orthorhombic Pt$_{5}$Cu in Cmmm, No. 65 | PET-OMat-S (machine-learned potential) | bulk modulus B$_{0}$ 226 GPa
rhombohedral V$_{3}$Ru$_{2}$Fe$_{2}$ in R$\bar{3}$m, No. 166 | SevenNet-0 (machine-learned potential) | bulk modulus B$_{0}$ 216 GPa
hexagonal lanthanum lutetium oxide (LaLuO$_{3}$) in P6$_{3}$/mmc, No. 194 | SevenNet-l3i5 (machine-learned potential) | bulk modulus B$_{0}$ 127 GPa
tetragonal Al$_{2}$SbP in P$\bar{4}$m2, No. 115 | r²SCAN | bulk modulus B$_{0}$ 70 GPa
monoclinic CoNiPtSi3 in Pm, #6 | PET-OMat-S (machine-learned potential) | bulk modulus B$_{0}$ 185 GPa
monoclinic calcium pyroniobate (Ca$_{2}$Nb$_{2}$O$_{7}$) in C2/m, No. 12 | GGA-PBEsol | bulk modulus B$_{0}$ 92 GPa
monoclinic Ga$_{3}$AlBAs$_{5}$ in Cm, No. 8 | MACE-MPA-0 (machine-learned potential) | bulk modulus B$_{0}$ 73 GPa
rhombohedral RbTlI$_{2}$ in R3m, No. 160 | GGA-PBEsol | bulk modulus B$_{0}$ 14 GPa
orthorhombic TaNi$_{2}$Au in Fmmm, No. 69 | HSE | bulk modulus B$_{0}$ 226 GPa
orthorhombic CaPdP in Pmc2$_{1}$, No. 26 | r²SCAN | bulk modulus B$_{0}$ 89 GPa
Mg6SeS2Te3 in P31m | GGA-PBEsol | bulk modulus B$_{0}$ 43 GPa
rhombohedral TiCu$_{3}$Ni$_{2}$ in R3m, No. 160 | GGA-PBEsol | bulk modulus B$_{0}$ 183 GPa
CoCu5Al4 in C2/m | EAM (force field) | bulk modulus B$_{0}$ 91 GPa
cubic Li$_{3}$MnPt$_{4}$Sn$_{4}$ in P$\bar{4}$3m, No. 215 | SevenNet-l3i5 (machine-learned potential) (remark: not the ground state) | bulk modulus B$_{0}$ 84 GPa
tetragonal Sc$_{2}$TiAs$_{3}$ in I4/mmm, No. 139 | SevenNet-0 (machine-learned potential) | bulk modulus B$_{0}$ 90 GPa
tetragonal YRuSi in P4/nmm, No. 129 | PET-OMAD-S (machine-learned potential) | bulk modulus B$_{0}$ 102 GPa
orthorhombic Li$_{5}$Sc$_{3}$ in Cmmm, No. 65 | PET-OMAD-S (machine-learned potential) | bulk modulus B$_{0}$ 28 GPa
tetragonal Hf$_{5}$Se$_{4}$ in I4/m, No. 87 | GGA-PBEsol | bulk modulus B$_{0}$ 97 GPa
CsRbNiCl5 in Imm2 | PET-OMat-S (machine-learned potential) | bulk modulus B$_{0}$ 10 GPa
rhombohedral LaAg$_{8}$Te$_{6}$ in R$\bar{3}$, No. 148 | r²SCAN | bulk modulus B$_{0}$ 25 GPa
orthorhombic Sc$_{3}$RhNi$_{2}$SiGe$_{2}$ in Amm2, No. 38 | PET-OMat-S (machine-learned potential) | bulk modulus B$_{0}$ 129 GPa
Sb6Se4S2Te3 in P-1 | PET-OMat-S+D3(BJ) (machine-learned potential) (remark: doubtful: it relaxed to a cell whose proportions differ from the given one's by over 8%) | bulk modulus B$_{0}$ 35 GPa
monoclinic Fe$_{13}$Si$_{2}$ in C2/m, No. 12 | r²SCAN (remark: doubtful) | bulk modulus B$_{0}$ 174 GPa
tetragonal Pt$_{2}$Ni$_{2}$CuRu$_{3}$ in I4mm, No. 107 | GGA-PBEsol | bulk modulus B$_{0}$ 271 GPa